We ran r2SCAN on the Zr₃N₂(10-14) surface (R-3c, #167) and found that its surface energy is 2.25 J/m2.
When spinel ZnIn₂O₄ (Fd-3m, #227) is calculated with QSGW with the vertex, the band gap by QSGW with the vertex is 4.20 eV and the least direct gap by QSGW with the vertex is 4.23 eV.
We ran r2SCAN on the Ba₃SrTa₂O₉(10-11) surface (P-3m1, #164) and found that its surface energy is 0.96 J/m2.
When the Cd₃BeS₄(110) surface (I-42m, #121) is calculated with r²SCAN+rVV10, the surface energy is 0.63 J/m2.
When BaHf(BO₃)₂ (R-3, #148) is calculated with r2SCAN, the shear modulus is 43 GPa and the Young's modulus is 113 GPa.
We ran PBEsol on PdAu₆ (R-3m, #166) and found that its formation energy is -0.02 eV/atom.
We ran r2SCAN on NiAs2O6 (P-31m) (face: (1 0 2)) and found that its elongation of the equilibrium shape is 1, its sphericity of the equilibrium shape is 0.92 and its formation energy of a 5 nm particle is -1.223 eV per atom.
When Cs₃ErTe₃ (C2/m, #12) is calculated with r²SCAN, harmonic, the lowest optical phonon at Γ (negative if imaginary) by r2SCAN is 22 cm⁻¹, the highest phonon at Γ without the LO shift by r2SCAN is 171 cm⁻¹, the lowest phonon among the waves that double the cell (negative if imaginary) by r2SCAN is 9 cm⁻¹, the most imaginary phonon (negative, or 0 if there is none) by r2SCAN is 0 cm⁻¹, the top of the phonon spectrum by r2SCAN is 180 cm⁻¹ and the mean phonon frequency by r2SCAN is 67 cm⁻¹.
When SrBe2N2 (I4/mcm) is calculated with HSE06, the calculated band gap is 3.13 eV.
We ran r2SCAN on HfAu₅ (C2/m, #12) and found that its density is 17.84 g/cm³, its energy above competing phases is 64 meV/atom, its cohesive energy is 4.21 eV/atom and its states at Fermi level is 0.41 per eV per atom.
We ran r2SCAN on ThW2Si2C (P4/mmm) and found that its shear modulus is 113 GPa and its Young's modulus is 288 GPa.
When the Nb₄Ru(40-1) surface (C2/m, #12) is calculated with r2SCAN (remark: on (40−1), O next to Nb, H to Nb and Ru), the barrier to splitting adsorbed H2O in r2SCAN is 0.13 eV, the energy of H2O's fragments side by side in r2SCAN is -2.98 eV and the transition-state energy for splitting H2O in r2SCAN is -0.629 eV.
We ran r²SCAN+rVV10 on the ZnGaAsS(01-18) surface (R3m, #160) and found that its surface energy is 0.75 J/m2.
When SrLaMnNbO6 (Pc) is calculated with HSE06, the largest atomic moment is 4.22 μB, the magnetisation is 0.00 T and the lead of parallel spins over the best other order is -6 meV per magnetic atom.
We ran HSE06 with spin-orbit coupling where it matters, at 300 K on Y₃ScO₆ (Ia-3, #206) (carriers: electrons) and found that its density-of-states mass of the electrons in HSE06 is 0.64 mₑ.
When ZrV₂Ga₄ (I4/mmm, #139) is calculated with r²SCAN+rVV10, the volume is 15.4 Å³/atom.